At the GLLB-SC level, MgTe (Cmc21) shows a hole conductivity effective mass (directional harmonic mean) of 0.552 mₑ.
According to GGA-PBE, AlInP2 (P-4m2) ([100] axis strained uniaxially by -1.2%) has an atomic volume of 23 Å³ per atom.